1. rutile germanium(IV) oxide (P4<sub>2</sub>/mnm, #136), +6.75% shear strain between [100] and [001]: rigid-ion Morse (force field) minimum optical phonon frequency ω<sub>min</sub> at the Γ point (imaginary modes negative) 195.2 cm^-1